At the HSE06 (partly with r²SCAN force constants) + T-matrix and Boltzmann transport level, La on In's site in ZnInGaO4 (R3m) (ordered model, neutral, 1e20 defects/cm³) (remark: the same calculation in r2SCAN missed its lab check; the real, disordered material conducts heat much less well) shows a κ_lat perpendicular to c at 300 K of 24.8 W m⁻¹ K⁻¹ and a κL ∥ c at 300 K of 17.6 W m⁻¹ K⁻¹.

At the HSE06-D3(BJ)//r²SCAN+rVV10 level, the etch step (*O)TiF3 + HF(g) → *OH + TiF4(g) (HF breaking the last Ti-O back bond; once the site has reacted with 2 HF; Ti in place of the reacting Si atom; the site also has a dative bond to *OH) on (101)-oriented α-cristobalite SiO₂ with 4.9 single surface silanol groups per square nanometer (1.63 nm² cell) (remark: not checked against measurements; a better way to the gas may need less) shows a desorption energy of the gas-phase product of 0.56 eV.